Simulation summary

Within HSE06, Fe substituting for Co (site 3 of 4) in Ta2MoCo9 in P4/mmm (1 in 36) is found to have a N(E) within ~0.4 eV of E$_{F}$ of 0.455 states/eV per atom.
Within r²SCAN+rVV10, a Ta dopant on a vanadium site (site 2 of 3) in Ni$_{3}$RuSi$_{5}$V$_{3}$ in R3m (1 in every 9 substituted) (remark: doubtful: it includes the strain energy of another functional's geometry) is found to have a ΔE$_{sub}$ of 0.0 eV.
Within r2SCAN, a Si dopant on an In site in AgHfInPd in F$\bar{4}$3m (1 in every 8 substituted) is found to have a cell parameter a of 6.603 Å, an average distance from the dopant site to its 8 nearest neighbors of 2.725 Å and a relative change in mean atomic volume of -1.026 %.
Within HSE06, the (110) surface plane of PbS$_{2}$SeSn$_{2}$ in Cmc2$_{1}$ (5.7 Å slab) is found to have an electron affinity χ of 2.9 eV.